According to r²SCAN, a tin-on-vanadium substitution in V2N (No. 162) (chemical potentials bounded by the elemental phases or spontaneous vacancy formation, competing compounds not considered) (remark: not checked against measurements) has a Sn impurity formation energy in the V-rich limit, referenced to bulk Sn of 4.44 eV and a Sn impurity formation energy in the N-rich limit, referenced to bulk Sn of 2.79 eV.
At the optB86b-vdW on r2SCAN geometries level, an indium-on-titanium substitution in Ti5Si3 (No. 193) (lowest-energy inequivalent site, rich limits bounded by the elemental phases or spontaneous vacancy formation, competing compounds not considered) (remark: not checked against measurements) shows an In impurity formation energy in the Ti-rich limit, referenced to bulk In of 1.84 eV and an In impurity formation energy in the Si-rich limit, referenced to bulk In of 0.60 eV.